crystal	symmetry	method	computed bandgap energy [eV]
LaRu2B2	Fddd	DFT-LDA	0.00